DFT results

| formula | symmetry | system | theory | ionization energy calculated with the slab's functional [eV] | χ (same functional as the slab calculation) [eV] |
|---|---|---|---|---|---|
| Ba3In2O5Cl2 | I4/mmm | (001) surface, against: water | r2SCAN | 5.65 | 3.46 |